DFT results

Task: estimate the PET-OMAD-S (machine-learned potential) result for Ag substituting for Au in YNiAu (space group P21/c) (1 in 8).
Answer: substitutional energy 0.79 eV

Task: estimate the r²SCAN+SOC result for Sb substituting for Si (9-fold site) in La5Si3O (space group Fmmm) (1 in 12) (remark: doubtful: it includes the strain energy of another functional's geometry).
Answer: substitutional energy -0.96 eV

Task: estimate the vdW-DF2 result for a P_{N} center in orthorhombic NiCN₂ (space group #63) (substituted fraction x = 1/16) (remark: doubtful: it includes the strain energy of another functional's geometry).
Answer: substitutional energy 1.58 eV

Task: estimate the LDA result for S substituting for O in Ba3SiO (space group Pnma) (1 in 8) (remark: doubtful: it includes the strain energy of another functional's geometry).
Answer: substitutional energy 2.29 eV

Task: estimate the rMS-RPBEl result for a Li_{Al} center in B8 AlAs (substituted fraction x = 1/18) (remark: doubtful: it includes the strain energy of another functional's geometry).
Answer: substitutional energy 0.09 eV

Q: What does AM05 give for an In_{Pb} center (site 2 of 4) in monoclinic Cd₂Pb₄Se₃Te₃ (space group #8) (substituted fraction x = 1/12) (remark: doubtful: it includes the strain energy of another functional's geometry)?
A: The substitutional energy is 0.37 eV.

Task: estimate the AM05 result for a Pb_{Sn} center in velikite (SnHgCu₂S₄) (substituted fraction x = 1/4) (remark: doubtful: it includes the strain energy of another functional's geometry).
Answer: substitutional energy 0.81 eV

Q: What does HSE06+D3(BJ) give for a Sb_{Te} center in tetragonal ZrOTe (space group #129) (substituted fraction x = 1/8) (remark: doubtful: it includes the strain energy of another functional's geometry)?
A: The substitutional energy is 1.68 eV.

Q: What does HSE06 give for an Y_{Ba} center (8-fold site) in monoclinic Sn₂Zn₂Ba₃ (space group #12) (substituted fraction x = 1/12) (remark: doubtful: it includes the strain energy of another functional's geometry)?
A: The substitutional energy is 0.21 eV.

Q: What does r²SCAN+rVV10 give for a Bi_{Se} center in rhombohedral Te₂Se (space group #160) (substituted fraction x = 1/16) (remark: doubtful: it includes the strain energy of another functional's geometry)?
A: The substitutional energy is 0.71 eV.

Q: What does r2SCAN give for a Pt_{Sc} center in wolframite-type TaScO₄ (space group #13) (substituted fraction x = 1/4)?
A: The substitutional energy is 9.97 eV.

Task: estimate the PBEsol result for an In_{Zn} center in tetragonal Zn₂Pd₉Hf (space group #123) (substituted fraction x = 1/4).
Answer: substitutional energy -0.57 eV

Task: estimate the r²SCAN+D3(BJ) result for a Te_{As} center in chalcopyrite BeGeAs₂ (substituted fraction x = 1/20).
Answer: substitutional energy 1.35 eV

Task: estimate the r2SCAN result for a Cu_{Co} center in tetragonal Ga₃NiCo₂ (space group #123) (substituted fraction x = 1/8).
Answer: substitutional energy 0.49 eV

Task: estimate the PBEsol result for a Ge_{Bi} center (next to 4 Au and 6 Sb) in monoclinic In₃Au₄Sb₃Bi₂ (space group #8) (substituted fraction x = 1/6).
Answer: substitutional energy 0.30 eV

Q: What does r2SCAN give for a Mn_{Cu} center in L12 Cu₃Au (substituted fraction x = 1/24)?
A: The substitutional energy is -0.24 eV.

Q: What does AM05 give for a Sb_{S} center (site 2 of 2) in orthorhombic Sc₂S₃ (space group #70) (substituted fraction x = 1/24) (remark: doubtful: it includes the strain energy of another functional's geometry)?
A: The substitutional energy is 3.41 eV.

Q: What does r2SCAN give for a Sb_{P} center (next to 4 In) in orthorhombic AlIn₇P₂As₆ (space group #25) (substituted fraction x = 1/4)?
A: The substitutional energy is 0.60 eV.

Task: estimate the r²SCAN+rVV10 result for a Pb_{Ge} center in cubic Cr₃Ge (space group #223) (substituted fraction x = 1/8).
Answer: substitutional energy 3.44 eV

Task: estimate the PBEsol result for a Co_{Zn} center (site 2 of 3) in orthorhombic Al₃Zn₄AgY₂ (space group #21) (substituted fraction x = 1/12) (remark: doubtful).
Answer: substitutional energy 0.14 eV

Task: estimate the r2SCAN result for S substituting for N (site 1 of 2) in Zr4AlN3 (space group P63/mmc) (1 in 18).
Answer: substitutional energy 2.16 eV

Task: estimate the PET-MAD-S 1.6 (machine-learned potential) result for Si substituting for Sn in BeAg2SnS4 (space group I-42m) (1 in 4).
Answer: substitutional energy -0.59 eV

Task: estimate the r²SCAN+SOC result for a Ge_{Al} center in tetragonal Al₂Ag₆La (space group #123) (substituted fraction x = 1/8) (remark: doubtful: it includes the strain energy of another functional's geometry).
Answer: substitutional energy -0.35 eV

Q: What does LDA give for a S_{Si} center (site 2 of 2) in β-B₃Si (substituted fraction x = 1/8) (remark: doubtful: it includes the strain energy of another functional's geometry)?
A: The substitutional energy is -0.42 eV.

Q: What does r²SCAN+rVV10 give for a Fe_{Rh} center in trigonal Sn₂AuRh (space group #164) (substituted fraction x = 1/9)?
A: The substitutional energy is 1.47 eV.

Q: What does LDA give for a Bi_{Si} center (5-fold site) in tetragonal Cu₄CaSi₃ (space group #123) (substituted fraction x = 1/12) (remark: doubtful: it includes the strain energy of another functional's geometry)?
A: The substitutional energy is 0.75 eV.

Task: estimate the BEEF-vdW result for a Ge_{As} center in hexagonal Sr₅As₃ (space group #193) (substituted fraction x = 1/12) (remark: doubtful: it includes the strain energy of another functional's geometry).
Answer: substitutional energy 1.44 eV

Task: estimate the vdW-DF2 result for a W_{Zr} center (15-fold site) in monoclinic Zn₇Pd₂Zr₃ (space group #12) (substituted fraction x = 1/9) (remark: doubtful: it includes the strain energy of another functional's geometry).
Answer: substitutional energy 1.31 eV

Task: estimate the SG4 result for Ge substituting for Ga in LaY2Ga6 (space group P-31m) (1 in 18).
Answer: substitutional energy -0.29 eV

Q: What does LDA give for a Ru_{Rh} center (site 1 of 2) in tetragonal CoRh₅La₈ (space group #82) (substituted fraction x = 1/10) (remark: doubtful: it includes the strain energy of another functional's geometry)?
A: The substitutional energy is 1.17 eV.

Task: estimate the PET-MAD-S 1.6 (machine-learned potential) result for a Bi_{Te} center (site 1 of 5) in trigonal ZrHf₃Se₃Te₅ (space group #156) (substituted fraction x = 1/20) (remark: doubtful: it includes the strain energy of another functional's geometry).
Answer: substitutional energy 1.79 eV

Q: What does BEEF-vdW give for an In_{Sn} center in tetragonal SnHgAs₂ (space group #122) (substituted fraction x = 1/8) (remark: doubtful: it includes the strain energy of another functional's geometry)?
A: The substitutional energy is 0.14 eV.